formula & symmetry & case & functional & result \\
\hline
Al$_2$HfO$_5$ & Cmcm & - & r2SCAN meta-GGA & volume 11.0 Å³/atom \\
Cs$_2$MgSnTe$_4$ & I-42m & - & HSE06 hybrid DFT & calculated least direct gap 2.20 eV; calculated band gap with spin-orbit coupling 1.55 eV \\
NbO$_2$Br & Pnma & - & r2SCAN+rVV10 with independent particles and HSE06's gap & Abbe number 11.6; spread of the onset of absorption between polarisations 0.09 eV; electronic permittivity by independent particles 5.29; limiting solar efficiency of a film 500 nm thick 4.6 %; absorption coefficient at 589 nm 0.00 per μm \\
Bi$_2$SeS$_2$ & Pnma & - & r2SCAN meta-GGA & formation energy -0.42 eV/atom \\
AlSbO4 & Cmmm & - & a fit to the RPA's screening (on r2SCAN's bands) & inverse range of the screening 1.48 Å⁻¹ \\
Cs$_2$Cd$_5$SnSe$_8$ & C2/c & - & r2SCAN+rVV10 & net magnetic moment 0.00 μB/atom \\
AlW$_6$O$_{15}$F$_6$ & R-3 & - & r2SCAN, from the optical spectrum & plasma energy of the free electrons 3.09 eV \\
Bi$_2$MnTe$_4$ & R-3m & - & Boltzmann equation in r2SCAN+rVV10 & share of the lattice thermal conductivity that is tunnelling between modes at 300 K by the Boltzmann equation in r2SCAN 10.03 %; mean width of the phonons, as a share of their frequency, in r2SCAN with dispersion forces at 300 K 2.9 % \\
Cu11CoIn4S16 & P-4m2 & - & r2SCAN+rVV10 & volume 18.9 Å³/atom \\
Ir$_2$Pt$_6$BeSi$_3$ & R3m & - & r2SCAN meta-GGA & rise of the highest Raman-active line for 1% of linear compression 36.6 cm⁻¹ \\
CrZn7 & Fm-3m & double counting: fixed, bands: r2scan, kelvin: 600 & r2SCAN+DMFT at 600 K with a fixed double counting & resistivity's change with a tenth of the assumed scattering rate 37 %; paramagnet's electronic thermal conductivity at 600 K by DMFT 17.2 W/(m K) \\
Ca2NiSbO6 & P-1 & - & r2SCAN+U & bulk modulus 150 GPa \\
Ba2BiO4 & I4/mmm & - & r2SCAN meta-GGA & formation energy -2.23 eV/atom \\
Y$_3$NiRh$_2$ & P-3m1 & - & r2SCAN meta-GGA & resistivity times mean free path 11.7 10⁻¹⁶ Ω m²; resistivity times mean free path, along the best axis 11.6 10⁻¹⁶ Ω m²; resistivity times mean free path, along the worst axis 11.8 10⁻¹⁶ Ω m²; spin polarisation of the current, negative for the minority spin 0.00 % \\
Ba$_3$SnO & Imma & - & r2SCAN meta-GGA & formation energy -1.62 eV/atom \\
HfWRe$_2$N$_6$ & Cmcm & (314) face & r2SCAN meta-GGA & surface energy 2.38 J/m2 \\
ZnBe$_2$V$_2$O$_8$ & P-3 & - & r2SCAN meta-GGA & density 3.63 g/cm³; energy above competing phases 15 meV/atom; cohesive energy 5.68 eV/atom \\
Be$_3$CoS$_4$ & Pmn2$_1$ & - & r2SCAN meta-GGA & formation energy -1.00 eV/atom \\
Pr$_2$TaNbO$_8$ & C2 & - & HSE06 hybrid DFT & formation energy -3.26 eV/atom \\
GaP & - & temperature: 300, bands: hse06, carriers: holes, doping: 19 & r2SCAN's bands fitted to HSE06's (with spin-orbit coupling) & band gap of the bands used, in HSE06 with spin-orbit coupling 2.23 eV \\
Hf$_3$CN & R3m & - & GGA-PBEsol & bulk modulus 193 GPa \\
Zn$_2$SnSb$_2$I$_2$ & P-4m2 & temperature: 600, bands: hse06, carriers: electrons, doping: 19 & phonons at Γ and the response to a field (r2SCAN+rVV10) & static permittivity, as AMSET was given it 10.6; polar phonon's effective energy 13 meV \\
Ti$_6$GaSbH$_2$ & P4/mmm & - & r2SCAN meta-GGA & largest atomic moment 0.57 μB; magnetisation 0.00 T; size of the spin polarisation at Fermi level 0.00 %; lead of parallel spins over the best other order -32.8 meV per magnetic atom \\
TlBiW$_2$O$_8$ & I-4 & - & r2SCAN+rVV10 & volume 14.6 Å³/atom \\